Compound  Space group  System  Functional  Remark  Result
triclinic Al5Sc3Y16O36  No. 1  -  DFT-PBEsol  -  Voigt–Reuss–Hill shear modulus 58.78 GPa; Young's modulus E in the Hill approximation 152.9 GPa; highest Γ-point phonon frequency of the simulation cell 874.4 cm⁻¹; Y4Al2O9–Y4Sc2O9 mixing energy (P21/c endmembers as reference) 14.28 meV/atom; Hill-averaged Poisson ratio 0.301; polycrystalline longitudinal sound velocity 6.732 km/s
tetragonal Co2VMg  No. 123  (1 1 0) surface, 6.1 Å film  PBEsol+DMFT  -  largest lasting magnetic moment of any d shell in the paramagnetic regime 0.455 Bohr magnetons; maximum short-time (τ = 0) d-shell moment 2.012 Bohr magnetons; mass enhancement m*/m 1.569
tetragonal ordered Sn0.1Ge0.9  No. 119  neutral Ge-site vacancy (V_Ge) (site 1 of 5), 30-atom cell  GFN1-xTB (tight binding)  -  density of electronic states g(E) within roughly 0.4 eV on either side of the Fermi level 0.291 states/eV per atom
BaCa2Ti2H14  I4/mmm  neutral Ti vacancy, 38-atom cell, from the pure elements  AM05  doubtful: it includes the strain energy of another functional's geometry  formation energy 5.06 eV
trigonal TiZrHf2Se8  No. 156  neutral Se-site vacancy (V_Se) (site 4 of 8), 36-atom cell, from the pure elements  rev-vdW-DF2  -  formation energy 3.73 eV
Au3Al2  Pnma  -  PET-OMat-S (machine-learned potential)  -  lowest ω_opt(Γ) (< 0 if imaginary) 32.90 cm⁻¹
tetragonal Al5V4  No. 139  -  DFT-HSE06  -  computed VBM–CBM gap 0.00 eV
cubic ZnCaRb2F6  No. 225  neutral F interstitial (F_i), 40-atom cell  r2SCANh  -  computed largest energy gap near the Fermi level 4.849 eV; computed HOMO-LUMO gap 2.486 eV; net spin magnetic moment per cell 1 Bohr magnetons; maximum site-projected spin moment 0.521 Bohr magnetons
orthorhombic ZnCr2N  No. 63  -  PBEsol+DMFT  -  largest lasting magnetic moment of any d shell in the paramagnetic regime 0.866 Bohr magnetons; maximum short-time (τ = 0) d-shell moment 2.233 Bohr magnetons; mass enhancement m*/m 1.963
Ga2AlPAs2  P3m1  neutral As vacancy (site 3 of 4), 48-atom cell, from the pure elements  DFT-PBEsol  -  formation energy 3.62 eV
tetragonal ordered Sn0.0625Ge0.125Si0.8125  No. 111  In-on-Ge substitution (In_Ge) (site 1 of 2), 1 in 4  DFT-r2SCAN  -  computed HOMO-LUMO gap 0.000 eV
monoclinic Ni6Pt2Ge3Si5  No. 6  neutral Si-site vacancy (V_Si) (site 4 of 5), 32-atom cell, from the pure elements  DFT (LDA)  doubtful: it includes the strain energy of another functional's geometry  formation energy 2.71 eV
Ca9In4  I4/m  (101) surface, 9.8 Å film  DFT-r2SCAN  -  density of electronic states g(E) within roughly 0.2 eV on either side of the Fermi level 0.672 states/eV per atom
Ni2ZrGe2  P4/nmm  (100) surface, 7.6 Å film  DFT (LDA)  -  E_vac − E_F 4.39 eV
tetragonal NaCsSb  No. 139  -  DFT-HSE06  -  computed VBM–CBM gap 0.45 eV
Fe5O8  C2/m  (110) surface, 14.3 Å film  DFT-r2SCAN  -  surface energy σ 0.90 J/m²